Task: estimate the DFT-r2SCAN result for Co2NiRhAg4Cu8 [P4mm].
Answer: density of states within about 0.4 eV of the Fermi level 0.445 states/eV per atom, spin polarisation near the Fermi level -12.25 % and largest spin moment on one atom 1.876 μB

Task: estimate the RPBE result for a slab cut parallel to the (0001) plane of FeCo2 (roughly 12 Å in thickness, corresponding to a {111} face of the cubic parent).
Answer: density of states within about 0.2 eV of the Fermi level 1.240 states/eV per atom, spin polarisation near the Fermi level -72.68 % and largest spin moment on one atom 2.521 μB

Task: estimate the PBE0@PBE result for an isolated sheet of In3Al3Se4Te2 (remark: doubtful).
Answer: ionization energy 6.19 eV

Q: What does PET-OMAD-S (machine-learned potential) give for a neutral Mo-on-Al antisite in A15 Mo3Al [Pm-3n] (32-atom cell, Mo-rich)?
A: The formation energy is 0.64 eV.